We ran DFT (r2SCAN) on Sn5GeSi2 [Cm] and found that its mean distance from the Sn site to its first shell of neighbours is 2.699 Å.
When SnSi2Ge3 [Cm] (Cm order) is calculated with DFT (r2SCAN), the hole mass (harmonic mean over directions) is 0.110 m_e and the energy relative to the Imm2 order is 16.33 meV/atom.